DFT results

Within r2SCAN+rVV10, a-(Al2O3)0.488(MgO)0.272(B2O3)0.112(TiO2)0.128 (remark: a learned potential made the glass; this method failed its lab check; its conductivities tend to be low) is found to have an AF thermal conductivity at 300 K of 1.29 W m⁻¹ K⁻¹ and a thermal diffusivity coefficient at 300 K of 0.526 mm²/s.
Within r2SCAN+rVV10, amorphous As38Ge27Se35 (remark: a learned potential made the glass) is found to have a mass density (ρ) of 4.663 g/cm³, a Young's modulus of 26.276 GPa, an average atomic coordination of 2.907, an average nearest-neighbor bond length of 2.446 Å and a formation energy relative to the pure elements of -0.048 eV atom⁻¹.
Within r2SCAN meta-GGA, amorphous Fe60B25Nb15 (remark: a learned potential made the glass) is found to have a cv (harmonic, 100 K) of 0.211 kJ/(kg K), a cv (harmonic, 150 K) of 0.301 kJ/(kg K), a cv (harmonic, 200 K) of 0.357 kJ/(kg K), a cv (harmonic, 250 K) of 0.394 kJ/(kg K), a cv (harmonic, 300 K) of 0.418 kJ/(kg K) and a cv (harmonic, 400 K) of 0.448 kJ/(kg K).
Within r2SCAN meta-GGA, a-(HfO2)0.675(Al2O3)0.166(La2O3)0.159 (remark: a learned potential made the glass) is found to have a zero-frequency dielectric constant of 19.811.
a-Ge39Se61 (at.%) was studied in r2SCAN with HSE06's shift (remark: a learned potential made the glass), where its refractive index at a wavelength of 1550 nm equals 2.813.
Within r2SCAN+rVV10, a-Si72N28 (ρ = 2.377 g/cm³) (remark: a learned potential made the glass) is found to have a cv (harmonic, 100 K) of 0.245 kJ/(kg K), a cv (harmonic, 150 K) of 0.412 kJ/(kg K), a cv (harmonic, 200 K) of 0.546 kJ/(kg K), a cv (harmonic, 250 K) of 0.647 kJ/(kg K), a cv (harmonic, 300 K) of 0.724 kJ/(kg K) and a cv (harmonic, 400 K) of 0.827 kJ/(kg K).
amorphous Nb68La32 oxide was studied in r2SCAN+rVV10 (remark: a learned potential made the glass; this method failed its lab check; its conductivities tend to be low), where its Allen-Feldman thermal conductivity at 100 K equals 0.368 W m⁻¹ K⁻¹, its Allen-Feldman thermal conductivity at 150 K equals 0.490 W m⁻¹ K⁻¹, its Allen-Feldman thermal conductivity at 200 K equals 0.576 W m⁻¹ K⁻¹, its Allen-Feldman thermal conductivity at 250 K equals 0.639 W m⁻¹ K⁻¹, its Allen-Feldman thermal conductivity at 400 K equals 0.744 W m⁻¹ K⁻¹ and its Allen-Feldman thermal conductivity at 500 K equals 0.778 W m⁻¹ K⁻¹.
a-Si59B26N15 (ρ = 2.320 g/cm³) was studied in r2SCAN+rVV10 (remark: a learned potential made the glass), where its Young's modulus equals 131.205 GPa, its average atomic coordination equals 3.983, its average nearest-neighbor bond length equals 2.057 Å, its formation energy relative to the pure elements equals 0.000 eV atom⁻¹ and its pressure P equals -2.301 GPa.
a-Ga2O3–In2O3 (95 mol% Ga2O3, 5 mol% In2O3) was studied in r2SCAN+rVV10 (remark: a learned potential made the glass), where its minimum thermal conductivity at 300 K (Cahill-Pohl model) equals 1.1 W m⁻¹ K⁻¹, its Cahill-Pohl lower limit to the thermal conductivity at high T equals 1.2 W m⁻¹ K⁻¹, its longitudinal acoustic velocity equals 5.65 km/s and its shear sound velocity equals 2.95 km/s.
a-Si82C13H5 (ρ = 2.336 g/cm³) was studied in r2SCAN+rVV10 (remark: a learned potential made the glass), where its Young's modulus equals 128.561 GPa, its average nearest-neighbor bond length equals 2.251 Å, its formation energy relative to the pure elements equals 0.248 eV atom⁻¹ and its pressure P equals -2.171 GPa.
Within r2SCAN+rVV10, a-(TiO2)0.942(Nb2O5)0.058 (remark: a learned potential made the glass) is found to have a minimum thermal conductivity at 300 K (Cahill-Pohl model) of 1.1 W m⁻¹ K⁻¹, a Cahill-Pohl lower limit to the thermal conductivity at high T of 1.3 W m⁻¹ K⁻¹, a longitudinal acoustic velocity of 6.03 km/s and a shear sound velocity of 3.19 km/s.
a-Ge12Sb19Te28Se41 (at.%) was studied in r2SCAN+rVV10 (remark: a learned potential made the glass; its conductivities tend to be high), where its minimum thermal conductivity at 300 K (Cahill-Pohl model) equals 0.24 W m⁻¹ K⁻¹, its Cahill-Pohl lower limit to the thermal conductivity at high T equals 0.24 W m⁻¹ K⁻¹, its longitudinal acoustic velocity equals 2.15 km/s and its shear sound velocity equals 1.14 km/s.